First-principles data

Within r²SCAN, ZrNb3N4 (space group Pm-3m) is found to have a D(E) averaged from about 0.4 eV below to about 0.4 eV above E_F of 0.454 states/eV per atom.